amorphous ternary oxide containing indium and gallium in a mole ratio of 3 to 1, O atom (bonded to 3 In; 1.71 Å from the defect) at an O vacancy holding two H (charge +2; as one H on metal and a hydroxyl; the missing O was bonded to 3 In and 1 Ga; nearest metals Ga at 2.0 Å, In at 2.1 Å, In at 2.2 Å, In at 2.4 Å and In at 3.6 Å); LAK on r2SCAN geometries (remark: such values missed their lab check; a learned potential made the glass); ¹⁷O QCC (C_Q) 3.81 MHz
amorphous ternary oxide containing gallium and zinc in a mole ratio of 1 to 5, O atom (bonded to 1 Ga and 3 Zn; 3.43 Å from the defect) at interstitial H (charge -1; as a hydroxyl; nearest metals Zn at 2.4 Å, Ga at 2.4 Å, Zn at 2.5 Å, Zn at 2.7 Å and Zn at 2.7 Å); HSE06 on r2SCAN geometries (remark: such values missed their lab check; a learned potential made the glass; metals trap two of the electrons, and in HSE06 such forms are almost never as stable as charge +1; includes a lasting rearrangement of the glass); ¹⁷O QCC (C_Q) 2.91 MHz
amorphous In-Ga-Zn oxide (In:Ga:Zn = 10:1:1), O atom (bonded to 2 In, 1 Ga and 1 Zn; 3.03 Å from the defect) at an O vacancy (charge 0; the missing O was bonded to 2 In and 1 Ga; nearest metals In at 1.7 Å, Ga at 1.8 Å, In at 2.6 Å, Zn at 3.7 Å and Ga at 3.8 Å); r2SCAN (remark: such values missed their lab check; a learned potential made the glass); ¹⁷O QCC (C_Q) -1.67 MHz; η (EFG) 0.77
amorphous Ga-Zn oxide (Ga:Zn = 1:2), O atom (bonded to 4 Zn; 2.47 Å from the defect) at an O vacancy holding two H (charge 0; as two H on metals; the missing O was bonded to 1 Ga and 3 Zn; nearest metals Zn at 2.0 Å, Ga at 2.2 Å, Zn at 2.3 Å, Zn at 2.3 Å and Ga at 3.3 Å); LAK on r2SCAN geometries (remark: such values missed their lab check; a learned potential made the glass); ¹⁷O QCC (C_Q) -1.46 MHz
amorphous In-Ga-Zn oxide (In:Ga:Zn = 1:1:2), O atom (bonded to 1 In and 2 Ga; 3.49 Å from the defect) at two interstitial H from a split H2 (charge 0; as one H on metal and a hydroxyl; the metals nearest to either H are Zn at 1.6 Å, Zn at 2.5 Å, In at 2.6 Å, In at 2.6 Å and In at 2.8 Å); HSE06 on r2SCAN geometries (remark: such values missed their lab check; a learned potential made the glass); ¹⁷O QCC (C_Q) 6.56 MHz
amorphous indium gallium zinc oxide with an atomic ratio of In:Ga:Zn = 5:1:3, O atom (bonded to 2 In and 2 Zn; 2.95 Å from the defect) at interstitial H (charge -1; as H on metal; nearest metals In at 1.8 Å, In at 1.9 Å, Zn at 2.7 Å, Zn at 3.4 Å and In at 3.4 Å); HSE06 on r2SCAN geometries (remark: such values missed their lab check; a learned potential made the glass; usually not the lowest form at this charge; includes a lasting rearrangement of the glass; the sign means little, as η is near 1); ¹⁷O QCC (C_Q) 1.99 MHz
a-InGaZnO4 (low density, 5.53 g/cc), O atom (neighbours Ga at 1.91 Å (which has 4 O), Zn at 1.98 Å (4 O), Zn at 2.12 Å (4 O), Zn at 2.13 Å (5 O); 2.46 Å from the defect) at an O vacancy (charge +2; the missing O was bonded to 1 In, 1 Ga and 2 Zn; nearest metals Zn at 1.5 Å, Ga at 2.3 Å, In at 2.4 Å, Ga at 3.2 Å and Zn at 3.3 Å); HSE06 on r2SCAN geometries (remark: such values missed their lab check; a learned potential made the glass); ¹⁷O QCC (C_Q) -2.36 MHz; η (EFG) 0.56
amorphous ternary oxide containing indium and zinc in a mole ratio of 5 to 1, O atom (bonded to 3 In and 1 Zn; 2.65 Å from the defect) at an O vacancy holding two H (charge +2; as one H on metal and a hydroxyl; the missing O was bonded to 2 In and 1 Zn; nearest metals Zn at 1.9 Å, In at 2.3 Å, In at 2.5 Å, Zn at 2.7 Å and In at 3.4 Å); HSE06 on r2SCAN geometries (remark: such values missed their lab check; a learned potential made the glass); ¹⁷O QCC (C_Q) 2.33 MHz
amorphous ternary oxide containing indium and gallium in a mole ratio of 2 to 1, O atom (bonded to 2 In and 1 Ga; 2.89 Å from the defect) at an O vacancy holding one H (charge +1; as H on metal; the missing O was bonded to 1 In and 2 Ga; nearest metals Ga at 1.8 Å, Ga at 2.0 Å, In at 2.6 Å, In at 3.3 Å and In at 3.3 Å); r2SCAN (remark: such values missed their lab check; a learned potential made the glass); ¹⁷O QCC (C_Q) 3.57 MHz; η (EFG) 0.12
amorphous In-Ga oxide (In:Ga = 1:5), O atom (bonded to 3 Ga; 3.54 Å from the defect) at an O vacancy (charge +2; the missing O was bonded to 4 Ga; nearest metals Ga at 2.2 Å, Ga at 2.3 Å, Ga at 3.1 Å, Ga at 3.1 Å and Ga at 3.1 Å); HSE06 on r2SCAN geometries (remark: such values missed their lab check; a learned potential made the glass; includes a lasting rearrangement of the glass); ¹⁷O QCC (C_Q) 3.32 MHz
amorphous indium gallium zinc oxide with an atomic ratio of In:Ga:Zn = 4:2:3, O atom (bonded to 3 In; to 3 In and 1 Zn without the defect; 2.76 Å from the defect) at an O vacancy holding two H (charge 0; as two H on metals; the missing O was bonded to 1 In, 1 Ga and 2 Zn; nearest metals Ga at 1.6 Å, Zn at 1.9 Å, In at 2.5 Å, Zn at 2.7 Å and Zn at 3.4 Å); LAK on r2SCAN geometries (remark: such values missed their lab check; a learned potential made the glass); ¹⁷O QCC (C_Q) 4.06 MHz
amorphous indium gallium zinc oxide with an atomic ratio of In:Ga:Zn = 2:3:1, O atom (bonded to 2 In and 1 Zn; to 2 In, 1 Ga and 1 Zn without the defect; 2.61 Å from the defect) at an O vacancy with one H 3.4 Å away (charge -1; as H on metal; the missing O was bonded to 2 In, 1 Ga and 1 Zn; the metals nearest to the vacant site are In at 1.5 Å, In at 1.8 Å, In at 2.6 Å, In at 2.8 Å and Ga at 3.4 Å); r2SCAN (remark: such values missed their lab check; a learned potential made the glass; metals trap two of the electrons, and in HSE06 such forms are almost never as stable as charge +1); ¹⁷O QCC (C_Q) 4.57 MHz; η (EFG) 0.19
amorphous indium gallium zinc oxide with an atomic ratio of In:Ga:Zn = 2:1:3, O atom (bonded to 1 In, 1 Ga and 2 Zn at 1.98 to 2.18 Å), quenched sample no. 6, free of defects; LAK on r2SCAN geometries (remark: such values missed their lab check; a learned potential made the glass); ¹⁷O QCC (C_Q) 4.14 MHz
amorphous ternary oxide containing indium and zinc in a mole ratio of 2 to 1, O atom (bonded to 4 In; 2.94 Å from the defect) at an O vacancy holding two H (charge 0; as two H on metals; the missing O was bonded to 1 In and 2 Zn; nearest metals Zn at 2.0 Å, In at 2.1 Å, Zn at 2.3 Å, In at 3.4 Å and In at 3.4 Å); HSE06 on r2SCAN geometries (remark: such values missed their lab check; a learned potential made the glass); ¹⁷O QCC (C_Q) 2.36 MHz
amorphous Ga2O3 (a-Ga2O3), O atom (bonded to 3 Ga at 1.80 to 1.89 Å), quenched sample no. 7, free of defects; LAK on r2SCAN geometries (remark: such values missed their lab check; a learned potential made the glass); ¹⁷O QCC (C_Q) 6.31 MHz
amorphous indium gallium zinc oxide with an atomic ratio of In:Ga:Zn = 1:4:1, O atom (bonded to 3 Ga; 3.96 Å from the defect) at interstitial H (charge +1; as a hydroxyl; nearest metals Zn at 2.5 Å, Ga at 2.6 Å, In at 2.6 Å, Ga at 2.8 Å and Ga at 2.8 Å); HSE06 on r2SCAN geometries (remark: such values missed their lab check; a learned potential made the glass; includes a lasting rearrangement of the glass); ¹⁷O QCC (C_Q) 5.32 MHz